First-principles data

HSE06 on r2SCAN+rVV10 geometries gives a free-standing (112) slab of tetragonal (P42/nmc) Hf₀.₅Zr₀.₅O₂ with 8 cation layers (indexed on a 3.6 × 3.6 × 5.2 Å cell, Hf and Zr in alternate planes, with 1 × (3 O replaced by 2 N) on each face per 37 Å² cell) (remark: not checked against measurements; it may have no barrier to the lower form; only metastable; the k-mesh can miss a band edge) an electron affinity (EA) from the bulk conduction band minimum, higher-vacuum-level face of 0.95 eV and a bulk-based EA of the surface with the lower E_vac of 0.87 eV. one-shot HSE06 on r2SCAN+rVV10 orbitals and geometries gives a free-standing (112) film of 7 cation layers cut from tetragonal (P42/nmc) ZrO2 (indexed on a 3.6 × 3.6 × 5.2 Å cell, bare) (remark: not checked against measurements; the k-mesh can miss a band edge) an electron affinity (EA) based on the bulk conduction band edge, averaged over the top and bottom surfaces of 2.09 eV. r2SCAN+rVV10 predicts that an M-phase (P21/c) HfO₂ (001) film with 6 layers of metal ions and vacuum on both sides (double-sided H₂O adsorption, 1 per side per 26 Å² cell) (remark: not checked against measurements; sensitive to the arrangement of H; the k-mesh can miss a band edge) has an electron affinity (EA) based on the bulk conduction band edge, averaged over the top and bottom surfaces of 2.56 eV. one-shot HSE06 on r2SCAN+rVV10 orbitals and geometries predicts that a freestanding (001)-oriented rutile TiO₂ (P42/mnm) film 10 cation layers thick (2×2 cell, with 2 × (O replaced by 2 F) on each face per 84 Å² cell) (remark: not checked against measurements; one-shot gaps come out too wide in this compound; the k-mesh can miss a band edge) has an electron affinity (EA) based on the bulk conduction band edge, averaged over the top and bottom surfaces of 4.46 eV.